First-principles data

crystal & space group & case & functional & result \\
\hline
YTiVIr$_{2}$ intermetallic & #119 & on the lattice of YTiNbIr2 & DFT-r2SCAN & calculated band gap E$_{g}$ 0.0 eV \\
In$_{4}$AlN$_{4}$As & #160 & +1.2% uniaxial strain along [0001] & DFT-r2SCAN & strain averaged over the two transverse directions -0.305 % \\
BaCaAl$_{4}$Se$_{4}$Te$_{4}$ & #21 & - & DFT-PBEsol & mean atomic volume 30 Å³/atom \\
La2CoRu2Ni & C2/m & - & DFT-r2SCAN & magnetization M 0.3 μB per atom \\
hexagonal Ge$_{2}$Bi$_{2}$Te$_{5}$ & - & -2.4% biaxial strain in the (0001) plane & rev-vdW-DF2 & mean atomic volume 30 Å³/atom \\
SnGe4C7 & P3m1 & - & DFT-HSE06 & calculated band gap E$_{g}$ 0.0 eV \\
RbCaH3 & Pm-3m & +0.8% biaxial strain in the (001) plane & HSE03 & calculated lowest direct band-gap energy E$_{dir}$ 4.214 eV; ΔE vs. the undeformed cell 0.335 meV/atom; average in-plane normal stress (+ tensile, − compressive) 0.457 GPa \\
AlPS$_{2}$Se$_{2}$ & #1 & - & r2SCAN+D3(BJ) & calculated band gap E$_{g}$ 1.9 eV \\
HfTi2VO8 & C222 & +0.8% biaxial strain in the (100) plane & DFT-PBEsol & mean atomic volume 12 Å³/atom \\
Ge$_{4}$Sn$_{2}$SeTe$_{5}$ & #156 & - & DFT-PBEsol & mass density 6.383 g cm⁻³; mean nearest-neighbor separation 2.884 Å; a-axis length 4.212 Å; unit-cell parameter c 21.08 Å; average distance from the Ge site to its 6 nearest neighbors 2.963 Å \\
Hf2MoAs6 & C222 & - & DFT-PBEsol & formation energy per atom -0.4 eV per atom \\
Sn2Pb2SeTe3 & C2/m & - & DFT-PBEsol & formation energy per atom -0.4 eV per atom \\